HSE predicts that a neutral Sr interstitial in Sr2SnO4 (Pbam) (28-atom cell, from the pure elements) (remark: doubtful: it includes the strain energy of another functional's geometry) has a formation energy E<sub>f</sub> of 3.80 eV.
HSE gives a neutral vanadium-on-tungsten antisite in ZrV<sub>4</sub>W (F-43m, No. 216) (24-atom supercell, referenced to the pure elements) (remark: doubtful: it includes the strain energy of another functional's geometry) a formation energy E<sub>f</sub> of 0.96 eV.
GGA-PBEsol gives a neutral vacant copper site (VCu) (9-fold site) in LaCu<sub>4</sub>Ga<sub>6</sub> (P-6m2, No. 187) (33-atom supercell, referenced to the pure elements) a formation energy E<sub>f</sub> of 0.44 eV.
N12 predicts that a neutral vacant germanium site (VGe) (site 4 of 9) in ordered Sn<sub>0.1875</sub>Ge<sub>0.8125</sub> (Cm, No. 8) (tin-rich, 32 atoms/cell) (remark: doubtful: it includes the strain energy of another functional's geometry) has a formation energy E<sub>f</sub> of 2.28 eV.
HSE predicts that a neutral vacant tantalum site (VTa) in TaWMo<sub>2</sub> (P4/mmm, No. 123) (32-atom supercell, referenced to the pure elements) (remark: doubtful: it includes the strain energy of another functional's geometry) has a formation energy E<sub>f</sub> of 5.85 eV.
HSE gives a neutral scandium-on-copper antisite (ScCu) (site 2 of 2) in ScCu<sub>4</sub>In<sub>3</sub>O<sub>8</sub> (P2/m, No. 10) (32-atom supercell, referenced to the pure elements) (remark: doubtful: it includes the strain energy of another functional's geometry) a formation energy E<sub>f</sub> of -0.98 eV.
GGA-PBEsol predicts that a neutral vacant calcium site (VCa) in CaMg<sub>2</sub>La (Fm-3m, No. 225) (32-atom supercell, referenced to the pure elements) has a formation energy E<sub>f</sub> of 1.86 eV.
HSE predicts that a neutral vacant aluminum site (VAl) in CoAl<sub>2</sub> (P4/mmm, No. 123) (aluminum-rich, 24 atoms/cell) (remark: doubtful: it includes the strain energy of another functional's geometry) has a formation energy E<sub>f</sub> of 2.40 eV.